First-principles data

MACE-MPA-0 (machine-learned potential) run on cubic Hf4Sn3Ge [No. 215] (remark: without LO-TO splitting) finished: highest Γ-point phonon frequency = 203 cm^-1
PET-OMat-S (machine-learned potential) run on orthorhombic TiNbCu4 [No. 38], -0.5% (001) biaxial strain finished: V/N = 13.7 Å³/atom